* BaPb₃O₄ in I4mm, no. 107: HLE16 m_e* 2.00 m0
* Cs2Na2OAt2 in I4/mmm: HSE06 hybrid DFT m_e* 0.28 m0
* Pb3Mg3Se5Te in P3m1: r2SCAN meta-GGA m_e* 0.60 m0
* ZrGeO4 in C2/m: r2SCAN meta-GGA (remark: doubtful) m_e* 0.59 m0
* SnBr₂I₂ in C2/c, no. 15: MGGAC (remark: doubtful) m_e* 2.90 m0
* AuAlS2 in Pccm: HSE06+D3(BJ) m_e* 0.32 m0
* ZnHfS₂O in Cc, no. 9: DFT-LDA m_e* 0.62 m0
* ordered LaPtI₀.₇₅Br₀.₂₅ in Cm, no. 8: rVV10 (remark: doubtful) m_e* 1.33 m0
* YScSb₂O₈ in I4̄m2, no. 119: mBJ m_e* 0.58 m0
* Cs₂K₂ZnBiP in R3m, no. 160: rSCAN m_e* 0.25 m0
* HfSnGe₂O₈ in Cm, no. 8: DFT (PBEsol) m_e* 0.35 m0
* ordered Cd₀.₄Mg₀.₆S₀.₂Te₀.₈ in R3m, no. 160: AM05 m_e* 0.19 m0